First-principles data

formula & symmetry & case & method & E$_f$ [eV per atom] \\
\hline
NbSSe & P63mc & sheet, 1 layer & PBE+D3(BJ) & -0.89 \\
trigonal As$_2$In$_3$N & No. 156 & - & LDA & 0.01 \\
tetragonal B$_2$Nb$_3$ & No. 127 & - & r2SCAN & -0.72 \\
Mo2S3Se & C2/m & sheet, 1 layer & PET-MAD-S 1.6+D3(BJ) (machine-learned potential) & -0.91 \\
orthorhombic Al$_3$As$_2$InSb$_2$ & No. 42 & - & PBE & -0.27 \\
orthorhombic MoSiZr & No. 69 & - & PET-OMat-S (machine-learned potential) & -0.49 \\
monoclinic CdMg$_3$O$_4$ & No. 12 & - & PBE & -2.24 \\
monoclinic Al$_3$AsBi$_2$Ga$_3$Sb$_3$ & No. 8 & - & PET-MAD-S 1.6 (machine-learned potential) & -0.20 \\
tetragonal O$_4$Sn$_3$Zn & No. 107 & - & LDA & -1.33 \\
tetragonal H$_4$Li$_4$Rh & No. 87 & - & PBEsol & -0.45 \\
hexagonal CN$_2$Zr$_3$ & No. 182 & - & MACE-MPA-0 (machine-learned potential) & -1.42 \\
orthorhombic In$_2$Li$_2$N$_8$NbTa$_3$ & No. 21 & - & PBEsol & -0.72 \\